DFT results

formula	case	functional	remark	log10(R_Mo(110)/R_AlN) for uptake at 150 °C	log10(R_Mo(110)/R_AlN) for uptake at 250 °C	log10(R_Mo(110)/R_AlN) for uptake at 350 °C
bare Mo(110) versus AlN(0001), with NH2 on three in four of the top Al atoms and NH3 on the rest	initial uptake of dicarbonyl(methylcyclopentadienyl)(nitrosyl)molybdenum with no inhibitor, precursor at 10 Pa	transition-state theory on r2SCAN+rVV10 (no better than guessing on published processes)	this method missed its lab check on sticking probabilities; first steps on ideal surfaces, not a film's selectivity; this approach missed its lab check on selectivity; uptake on Mo(110) may be too high	17.9	15.5	13.8